Calculated properties

[HSE] Li4HfTi3Rh4Pb4 (P-43m): ρ = 10.27 g/cc, ⟨d_NN⟩ = 2.727 Å, a-axis length = 6.359 Å, mean interatomic distance between hafnium and its 8 nearest neighbouring atoms = 2.797 Å, mean interatomic distance between titanium and its 8 nearest neighbouring atoms = 2.739 Å
[r²SCAN] hexagonal Zn5Mg3Co (P-62m, No. 189): ρ = 5.503 g/cc, ⟨d_NN⟩ = 2.610 Å, a-axis length = 7.347 Å, c-axis lattice parameter = 2.961 Å, mean interatomic distance between zinc and its 11 nearest neighbouring atoms = 2.786 Å, mean interatomic distance between magnesium and its 11 nearest neighbouring atoms = 2.823 Å
[GGA-PBEsol] Ca4CdAu3Zn8 (Cm): ρ = 7.474 g/cc, ⟨d_NN⟩ = 2.693 Å, a-axis length = 9.079 Å, length of lattice vector b = 13.49 Å, c-axis lattice parameter = 5.515 Å, conventional unit-cell parameter β = 114.2 degrees
[r²SCAN] tetragonal Al4Pd3AgSr2 (P-4m2, No. 115): ρ = 5.752 g/cc, ⟨d_NN⟩ = 2.710 Å, mean interatomic distance between silver and its 4 nearest neighbouring atoms = 2.587 Å
[r²SCAN] cubic Rh12NbHf3 (Im-3m, No. 229): ρ = 13.03 g/cc, ⟨d_NN⟩ = 2.743 Å, a-axis length = 7.803 Å, mean interatomic distance between niobium and its 12 nearest neighbouring atoms = 2.740 Å, mean interatomic distance between hafnium and its 12 nearest neighbouring atoms = 2.765 Å
[HSE] triclinic AlIn5As2P4 (P1, No. 1): ρ = 4.737 g/cc, ⟨d_NN⟩ = 2.489 Å, a-axis length = 7.195 Å, length of lattice vector b = 7.195 Å, c-axis lattice parameter = 7.994 Å, mean interatomic distance between arsenic and its 4 nearest neighbouring atoms = 2.592 Å
[r²SCAN] orthorhombic Co2IrVTa (Cmmm, No. 65): ρ = 13.85 g/cc, ⟨d_NN⟩ = 2.396 Å, a-axis length = 9.321 Å, length of lattice vector b = 9.583 Å, c-axis lattice parameter = 2.911 Å, mean interatomic distance between tantalum and its 6 nearest neighbouring atoms = 2.514 Å
[r²SCAN] Zn3AsPO8 (P1): ρ = 4.719 g/cc, ⟨d_NN⟩ = 1.702 Å, a-axis length = 5.086 Å, length of lattice vector b = 5.121 Å, c-axis lattice parameter = 6.590 Å, mean interatomic distance between phosphorus and its 4 nearest neighbouring atoms = 1.544 Å
[r²SCAN] MnVCrWO8 (Cmm2): ρ = 6.260 g/cc, ⟨d_NN⟩ = 1.899 Å, mean interatomic distance between chromium and its 6 nearest neighbouring atoms = 1.973 Å, mean interatomic distance between vanadium and its 6 nearest neighbouring atoms = 1.928 Å
[GGA-PBEsol] monoclinic RhAgCo14 (Cm, No. 8): ρ = 9.742 g/cc, ⟨d_NN⟩ = 2.431 Å, a-axis length = 5.016 Å, length of lattice vector b = 16.16 Å, c-axis lattice parameter = 5.011 Å, conventional unit-cell parameter β = 119.6 degrees
[r²SCAN] monoclinic Ag2MgSiTe3S (Cm, No. 8): ρ = 4.970 g/cc, ⟨d_NN⟩ = 2.439 Å, a-axis length = 8.517 Å, length of lattice vector b = 8.691 Å, c-axis lattice parameter = 7.435 Å, conventional unit-cell parameter β = 124.0 degrees
[r²SCAN] monoclinic ordered Sc2Te1.75Se1.25 (Pm, No. 6): ρ = 5.557 g/cc, ⟨d_NN⟩ = 2.864 Å, a-axis length = 11.13 Å, length of lattice vector b = 3.934 Å, c-axis lattice parameter = 11.24 Å, conventional unit-cell parameter β = 90.09 degrees
[r²SCAN] orthorhombic Au8TaZr (Cmmm, No. 65): ρ = 17.09 g/cc, ⟨d_NN⟩ = 2.886 Å, a-axis length = 4.274 Å, length of lattice vector b = 19.66 Å, c-axis lattice parameter = 4.273 Å, mean interatomic distance between tantalum and its 12 nearest neighbouring atoms = 2.932 Å
[HSE] CsZnAgS2 (Cmme): ρ = 4.495 g/cc, ⟨d_NN⟩ = 2.619 Å, a-axis length = 6.088 Å, length of lattice vector b = 13.93 Å, c-axis lattice parameter = 6.452 Å, mean interatomic distance between zinc and its 4 nearest neighbouring atoms = 2.389 Å
[r²SCAN] rhombohedral silver arsenate (Ag3AsO4) (R3c, No. 161): ρ = 6.623 g/cc, ⟨d_NN⟩ = 1.915 Å, a-axis length = 8.675 Å, c-axis lattice parameter = 10.68 Å, mean interatomic distance between arsenic and its 4 nearest neighbouring atoms = 1.711 Å; vs measured: Ag3AsO4 (P-43n): density = 6.657 g/cm³
[r²SCAN] Co5NiB2 (C2): ρ = 8.471 g/cc, ⟨d_NN⟩ = 2.091 Å, a-axis length = 9.326 Å, length of lattice vector b = 8.401 Å, c-axis lattice parameter = 4.198 Å, conventional unit-cell parameter β = 116.6 degrees
[r²SCAN] orthorhombic W3VNb4 (Cmmm, No. 65): ρ = 12.26 g/cc, ⟨d_NN⟩ = 2.762 Å, a-axis length = 9.008 Å, length of lattice vector b = 9.138 Å, c-axis lattice parameter = 3.205 Å, mean interatomic distance between vanadium and its 8 nearest neighbouring atoms = 2.767 Å
[r²SCAN] trigonal SnAl2SrBa2O9 (P-3m1, No. 164): ρ = 6.068 g/cc, ⟨d_NN⟩ = 2.105 Å, a-axis length = 5.598 Å, c-axis lattice parameter = 6.847 Å, mean interatomic distance between strontium and its 12 nearest neighbouring atoms = 2.770 Å, mean interatomic distance between barium and its 12 nearest neighbouring atoms = 2.813 Å
[r²SCAN] orthorhombic Hf2K2Br5Cl (Amm2, No. 38): ρ = 4.878 g/cc, ⟨d_NN⟩ = 2.859 Å, a-axis length = 5.498 Å, length of lattice vector b = 7.992 Å, c-axis lattice parameter = 13.48 Å, mean interatomic distance between chlorine and its 2 nearest neighbouring atoms = 2.623 Å
[r²SCAN] monoclinic Ga2HgCd3Cu2Se8 (C2, No. 5): ρ = 5.892 g/cc, ⟨d_NN⟩ = 2.492 Å, a-axis length = 8.257 Å, length of lattice vector b = 11.87 Å, c-axis lattice parameter = 8.258 Å, conventional unit-cell parameter β = 90.00 degrees
[r²SCAN] monoclinic Pd7NiPt2La2 (C2/m, No. 12): ρ = 11.31 g/cc, ⟨d_NN⟩ = 2.679 Å, a-axis length = 10.47 Å, length of lattice vector b = 8.873 Å, c-axis lattice parameter = 5.273 Å, conventional unit-cell parameter β = 118.1 degrees
[rev-vdW-DF2] triclinic NiAl3Te4Br4 (P1, No. 1): ρ = 4.905 g/cc, ⟨d_NN⟩ = 2.545 Å, a-axis length = 7.181 Å, length of lattice vector b = 7.450 Å, c-axis lattice parameter = 7.931 Å, mean interatomic distance between nickel and its 6 nearest neighbouring atoms = 2.691 Å
[r²SCAN] orthorhombic Al3NiLuLa2Ge2 (Amm2, No. 38): ρ = 6.492 g/cc, ⟨d_NN⟩ = 2.723 Å, a-axis length = 4.188 Å, length of lattice vector b = 12.92 Å, c-axis lattice parameter = 6.975 Å, mean interatomic distance between lutetium and its 11 nearest neighbouring atoms = 3.062 Å
[r²SCAN] cubic VHf3N4 (Pm-3m, No. 221) (remark: not the ground state): ρ = 11.91 g/cc, ⟨d_NN⟩ = 2.237 Å, a-axis length = 4.474 Å, mean interatomic distance between hafnium and its 6 nearest neighbouring atoms = 2.237 Å, mean interatomic distance between vanadium and its 6 nearest neighbouring atoms = 2.237 Å
[r²SCAN] cubic Y4Po3Te (Pm-3m, No. 221): ρ = 7.391 g/cc, ⟨d_NN⟩ = 3.147 Å, a-axis length = 6.295 Å, mean interatomic distance between polonium and its 6 nearest neighbouring atoms = 3.147 Å, mean interatomic distance between tellurium and its 6 nearest neighbouring atoms = 3.147 Å
[r²SCAN] orthorhombic Cu2Ag3CdMg2 (C222, No. 21): ρ = 7.734 g/cc, ⟨d_NN⟩ = 2.812 Å, a-axis length = 5.746 Å, length of lattice vector b = 7.983 Å, c-axis lattice parameter = 5.726 Å, mean interatomic distance between silver and its 12 nearest neighbouring atoms = 2.851 Å
[GGA-PBEsol] monoclinic Cu4Co2Ni5 (Cm, No. 8): ρ = 9.375 g/cc, ⟨d_NN⟩ = 2.433 Å, a-axis length = 12.63 Å, length of lattice vector b = 3.498 Å, c-axis lattice parameter = 5.526 Å, conventional unit-cell parameter β = 105.1 degrees
[r²SCAN] orthorhombic GaAl3Pt10Y2 (Amm2, No. 38): ρ = 14.93 g/cc, ⟨d_NN⟩ = 2.658 Å, a-axis length = 5.799 Å, length of lattice vector b = 5.796 Å, c-axis lattice parameter = 15.09 Å, mean interatomic distance between aluminum and its 12 nearest neighbouring atoms = 2.700 Å
[GGA-PBEsol] orthorhombic GaIn3Sb2As2 (Amm2, No. 38): ρ = 5.317 g/cc, ⟨d_NN⟩ = 2.607 Å, a-axis length = 4.396 Å, length of lattice vector b = 10.58 Å, c-axis lattice parameter = 10.84 Å, mean interatomic distance between arsenic and its 4 nearest neighbouring atoms = 2.606 Å
[r²SCAN] monoclinic Sc6As4TeS (C2/m, No. 12): ρ = 4.844 g/cc, ⟨d_NN⟩ = 2.676 Å, a-axis length = 6.739 Å, length of lattice vector b = 11.68 Å, c-axis lattice parameter = 6.727 Å, conventional unit-cell parameter β = 109.3 degrees
[r²SCAN] orthorhombic Al2Cu2PtRu3 (Fmmm, No. 69): ρ = 10.76 g/cc, ⟨d_NN⟩ = 2.571 Å, a-axis length = 5.952 Å, length of lattice vector b = 8.385 Å, c-axis lattice parameter = 8.399 Å, mean interatomic distance between platinum and its 12 nearest neighbouring atoms = 2.704 Å
[rev-vdW-DF2] monoclinic FeMnSe2F2 (Pm, No. 6): ρ = 5.100 g/cc, ⟨d_NN⟩ = 2.215 Å, mean interatomic distance between manganese and its 3 nearest neighbouring atoms = 2.098 Å, mean interatomic distance between iron and its 3 nearest neighbouring atoms = 2.202 Å